formula & symmetry & system & measured & method & remark & result \\
\hline
α-cristobalite SiO₂(101) slab with single (Q3) silanols at a coverage of 4.9 nm⁻² & - & C atom (bonded to 2 H, O and C; one of 4 alike) of intact adsorbed Ti(OEt)4, areal coverage of 0.61 per square nanometer & - & r²SCAN ΔSCF on r²SCAN+rVV10 geometries & its lab check passed, but had no case like this & C 1s binding energy (referenced to the vacuum level of the adsorbate-free surface, calibrated to one measured line) 291.44 eV \\
isolated Bi adatom on Ir(111) & - & - & - & r²SCAN+rVV10 & - & shortest distance to an Ir atom at the most stable adsorption site 2.70 Å; height h at the preferred adsorption site, above the top atom of the clean surface 2.22 Å; Bader charge at the preferred adsorption site 0.60 e; abs(m_s) of the adatom from Hirshfeld partitioning, lowest-energy adsorption site 0.00 μ_B; hcp-hollow energy minus fcc-hollow energy 0.023 eV \\
AlN(0001), with NH2 on three in four of the top Al atoms and NH3 on the rest, after replacing 6.0 NH2 per nm² by Br & - & removal of one surface atom as AlBr3(g), 1.00 nm² cell & - & RPBE//r²SCAN+rVV10 & not checked against measurements; a rebuilt layer, which a real surface needn't reach; an upper bound; the polar slab has an unscreened field & E_removal (easiest site found, any ligands from the surface) 1.25 eV \\
V_O in a-Ga₂O₃ & - & realization no. 8 of the 180-atom cell & - & HISS + transition-state theory with r²SCAN prefactors & a learned potential made the glass; not checked against measurements; the highest saddle's energy is only estimated & log10 of the defect diffusion coefficient in cm²/s for charge state +2 at 100 °C -23.1; log10 of the defect diffusion coefficient in cm²/s for charge state +2 at 200 °C -18.6; log10 of the defect diffusion coefficient in cm²/s for charge state +2 at 300 °C -15.6; log10 of the defect diffusion coefficient in cm²/s for charge state +2 at 400 °C -13.5 \\
scission of Si₂H₆* into SiH₃SiH₂* and H* on the (011) face of IrSi terminated by Si (axes b < a < c) & - & - & - & optB88-vdW//rev-vdW-DF2 & the same calculation in rev-vdW-DF2 missed its lab check; it probably has a faster way to split & transition-state energy relative to the adsorbed reactant 0.30 eV; apparent activation energy relative to the gas-phase reactant -0.16 eV \\
beta-Si3N4 & P63/m & H on N's site, 2c (on the threefold axis) N site, charge +2, no free-carrier scattering, 1e20 defects/cm³, averaged over directions & - & HSE06 (partly with r²SCAN force constants) + T-matrix and Boltzmann transport & the same calculation in r2SCAN missed its lab check on dopants that give free carriers; the defect's scattering is probably a little low; this method makes the pure crystal's conductivity far too high; rough, as a distortion around the defect is nearly unstable & thermal resistivity increment ΔW (300 K) 5.8 m K/kW \\
H interstitial in amorphous In-Ga-O (In:Ga = 1:5) & - & realization no. 2 of the 180-atom cell & - & HSE06 (relaxed in HSE06) + transition-state theory with r²SCAN prefactors & a learned potential made the glass; the activation energy is too high, to judge by measurements & activation energy E_a for diffusion of the defect with charge +1 between 100 and 400 °C 1.26 eV; log D_0 (base 10, D_0 in cm²/s) from the Arrhenius relation D = D_0 exp(-E_a/kT), q = +1, 100 to 400 °C -2.4 \\
the reactant complex of the gas-phase ligand exchange Nb(CH3)3Cl2 + BH3 → NbH(CH3)3Cl + BH2Cl & - & singlet & - & ωB97X-D3(BJ) & - & B–Cl separation for the bond created by the reaction 3.53 Å; Mayer bond order (MBO) of the B–Cl bond created during the reaction 0.00 \\
TaP & I4₁md, no. 109 & suspended (100)-oriented film, 0.66 nm in thickness,, d = 4 ML, current parallel to [010], T = 300 K & - & RPBE on rescaled r²SCAN geometries & not checked against measurements & ballistic conductance per unit width at E − E_F = -0.2 eV 3.54 G₀/nm; ballistic conductance per unit width at E − E_F = -0.1 eV 2.93 G₀/nm; ballistic conductance per unit width at E − E_F = +0.1 eV 2.71 G₀/nm; ballistic conductance per unit width at E − E_F = +0.2 eV 3.58 G₀/nm \\
m-ZrO₂ (110) slab in vacuum (P21/c, 8 cation layers) & - & H₂O adsorbed on both faces, 1 per 39 Å² on each & - & r²SCAN+rVV10 & not checked against measurements & average bond length in cation layer 1 from the surface (averaged over both surfaces) 2.099 Å; average bond length in cation layer 2 from the surface (averaged over both surfaces) 2.143 Å; average bond length in cation layer 3 from the surface (averaged over both surfaces) 2.137 Å; average bond length in cation layer 4 from the surface (averaged over both surfaces) 2.141 Å \\
initially bare wurtzite ZnO(10-10), after adsorbing 6.0 HBr per nm² & - & 1.34 nm² cell & - & r²SCAN+rVV10 & a rebuilt layer, which a real surface needn't reach & energy of the highest occupied electronic state in the slab's upper half, with the vacuum level at zero -7.19 eV; conduction band edge of the slab's upper half on the absolute (vacuum) scale -6.06 eV \\
bare tungsten(110) & - & (cyclopentadienyl)tris(dimethylamido)hafnium adsorbed on a full inhibitor layer of trichloro(propyl)silane (bound by Si(nPr)Cl3 → SiC3H7* + 3 Cl*; 1.3 per nm²), less one molecule per cell,, in-plane cell area 1.48 nm² & - & rev-vdW-DF2//r²SCAN+rVV10 & not checked against measurements; the inhibitors move aside, over an unknown barrier & ΔE_ads for the molecularly adsorbed state (negative = stable) -2.72 eV \\
CoSi₂ & Fm3̄m, no. 225 & fluorite-type structure, under a constant hydrostatic tension of 2 GPa & CoSi2 (fluorite, Fm-3m) at ambient pressure: a = 5.36 Å (298 K) & RPBE & - & length of lattice vector a 5.407 Å \\
isolated neutral Sr–Cs atom pair & - & head-on impact, CM-frame energies, lowest electronic state obtained & - & scalar-relativistic LDA & not checked against measurements & minimum approach distance at an energy of 1 eV 2.957 Å; minimum approach distance at an energy of 3 eV 2.447 Å; minimum approach distance at an energy of 10 eV 2.014 Å; minimum approach distance at an energy of 30 eV 1.656 Å; minimum approach distance at an energy of 100 eV 1.286 Å; minimum approach distance at an energy of 300 eV 0.973 Å \\
one F atom replacing one O atom in amorphous In-Ga-Zn oxide (In:Ga:Zn atomic ratio 4:1:1) & - & on O site, pre-defect bond distances 2.07 Å to Ga and 2.18/2.19/2.20 Å to In, E_C − E_F = 0, w.r.t. ½F₂ and ½O₂ & - & DD-PBE0 & a learned potential made the glass; not checked against measurements; one site in one model & defect formation energy E^f[X^q] for q = +1 -1.26 eV; defect formation energy E^f[X^q] for q = -1 1.64 eV \\
CuAl & C2/m & Ru on Cu's site, the 4i Cu site whose nearest neighbor is Al at 2.38 Å, cell with β = 125° & - & GGA-PBEsol & not checked against measurements & E_f − E_f,min for Ru sites, Cu-rich limit bounded by zero native defect formation energy 0.07 eV; E_f − E_f,min for Ru sites, Al-rich limit bounded by zero native defect formation energy 0.07 eV; formation energy relative to the most stable Ru site, at the midpoint of the chemical potential range 0.07 eV \\
•Si≡O3 defect near the interface of SiO₂ on Si-strained Si₀.₇₅Ge₀.₂₅(110) & - & 4.3 Å into the amorphous SiO2 from interface 2, total charge 0, reaction: Si• + H2 → Si-H + H & - & HSE & one path at one site in one model; this method missed its lab check & E_TS − E(DB⁰) − E(H₂, gas) 0.60 eV; ΔE_rxn (separated reactants → separated products) 0.28 eV \\
Hf₀.₅Zr₀.₅O₂:Al (Pca2₁, 6.25% cation-site substitution, 1.56% of O sites vacant for charge balance) & - & (001) layer, -1% biaxial strain, one quasi-random Hf₁₅Zr₁₅Al₂O₆₃ structure, lowest polarization-inversion path found with no constraint on the path, 32 formula units & - & LDA & not checked against measurements & ΔE_sw (switching barrier) 30.4 meV per formula unit \\
α-GeTe & R3m, no. 160 & magnesium interstitial defect (Mgᵢ), optimal growth conditions for doping, Mg at -1.98 eV on a chemical-potential scale where the pure element is 0 & - & r²SCAN+rVV10 with HSE06 band edges & a lower state may be missing; not checked against measurements & E_f(q = +2, E_F = E_VBM) 1.72 eV; E_f(q = 0, E_F = E_VBM) 3.04 eV; ΔH_f (E_F = E_VBM + E_g/2) 2.44 eV \\
elementary step *CHNH₂ → *CNH₂ + *H on the Si/Ti-terminated (131) facet of TiSi₂ (C54 structure, a < b < c) & - & - & - & harmonic transition-state theory on optB88-vdW//rev-vdW-DF2 & the same calculation in rev-vdW-DF2 missed its lab check on barriers & base-10 logarithm of the forward reaction rate constant in s⁻¹ at 200 °C 5.9; base-10 logarithm of the forward reaction rate constant in s⁻¹ at 300 °C 7.2; base-10 logarithm of the forward reaction rate constant in s⁻¹ at 400 °C 8.0; log10 of the reverse reaction rate per site in s⁻¹ at unit coverages and 300 °C 8.0 \\
tetragonal (P42/nmc) Hf₀.₅Zr₀.₅O₂:Sc with Sc at a cation-site fraction of 6.25% and compensating V_O at an O-site fraction of 1.56% & - & film constrained in plane to the (001) net of the polar phase, biaxially strained by -1%, own lowest-energy orientation, alloy modeled by one Hf₁₅Zr₁₅Sc₂O₆₃ SQS & - & LDA & not checked against measurements & orientationally averaged ε_∞ 5.36 \\
polar orthorhombic Hf₀.₅Zr₀.₅O₂ (space group 29) with a cation-site Ge fraction of 18.8% & - & zero pressure, one Hf₁₃Zr₁₃Ge₆O₆₄ SQS & - & LDA & not checked against measurements; the polar phase is strongly distorted & unit-cell dimension a 5.233 Å; unit-cell edge b 4.930 Å; c lattice parameter 4.986 Å \\
4H-SiC & P63mc & W on Si's site, on the quasi-cubic site of Si, net spin 1 μB at charge +1 and 2 μB at charge 0 & - & HSE & such barriers missed their lab check, and real ones can be far lower & classical activation energy for electron capture at charge +1, from the CC diagram 1.27 eV; Marcus barrier for conduction-band electron capture by the +1 charge state 0.95 eV; Marcus-theory energy barrier to hole capture, initial charge 0 1.41 eV \\
crystalline InGaZnO₄ (R3m) at a substitutional W doping level of 1.4×10²¹/cm³ (In-site fraction 11.1%) & - & gallium and zinc occupying different crystal layers, neutral dopant superlattice, r2SCAN cell parameters of the undoped host, site symmetry m (C_s), SOC excluded & - & TASK on r²SCAN geometries & not checked against measurements; dopant states pin the Fermi level, so the carrier count is an estimate & mean energy of the majority-spin W d level in the conduction band (above the valence band edge) 3.03 eV; bottom of the majority-spin W d level in the conduction band (above the valence band edge) 2.62 eV; top of the majority-spin W d level in the conduction band (above the valence band edge) 3.19 eV; filling of the majority-spin W d level in the conduction band 98 %; share on W of the majority-spin W d level in the conduction band 77 % \\